Computed values

1. Cu3Si2 in R-3m, +3.38% shear strain between [0001] and [1-100]: r²SCAN mean density of states in a window of roughly ±0.2 eV centred on E$_F$ 0.252 states/eV per atom, energy difference ΔE with respect to the unstrained lattice 2.767 meV/atom, shear component of the stress tensor 2.083 GPa
2. ScIr$_2$In in #225, same cell size and shape as ScNi$_2$In: r²SCAN mean density of states in a window of roughly ±0.2 eV centred on E$_F$ 0.111 states/eV per atom, direction-averaged Drude plasma frequency 2.693 eV, orientationally averaged ρλ figure of merit 50.18 10⁻¹⁶ Ω m²
3. YCu$_3$B$_2$ in #191: r2SCAN-L mean density of states in a window of roughly ±0.2 eV centred on E$_F$ 0.510 states/eV per atom
4. CrB-type NbB: GGA-PBEsol mean density of states in a window of roughly ±0.2 eV centred on E$_F$ 0.240 states/eV per atom, average v$_F$ 5.951 10⁵ m/s, direction-averaged Drude plasma frequency 4.917 eV, orientationally averaged ρλ figure of merit 13.70 10⁻¹⁶ Ω m²
5. YScAu in I4mm: GGA-PBEsol mean density of states in a window of roughly ±0.2 eV centred on E$_F$ 1.732 states/eV per atom, average v$_F$ 2.013 10⁵ m/s, Voigt–Reuss–Hill shear modulus 24.49 GPa, Hill Young's modulus E$_H$ 65.43 GPa, C11 92.78 GPa, C12 62.05 GPa
6. W$_4$GaC$_2$As in #187: r²SCAN mean density of states in a window of roughly ±0.2 eV centred on E$_F$ 0.524 states/eV per atom
7. CoNiAg$_4$ in #123: r2SCAN+rVV10 mean density of states in a window of roughly ±0.2 eV centred on E$_F$ 0.599 states/eV per atom, spin polarization P close to the Fermi level -43.64 %, maximum spin magnetic moment on a single atom 2.084 μ_B
8. Ta$_3$NbCr$_2$ in #123, same cell size and shape as Ta$_3$NbMo$_2$: r2SCAN+rVV10 mean density of states in a window of roughly ±0.2 eV centred on E$_F$ 1.181 states/eV per atom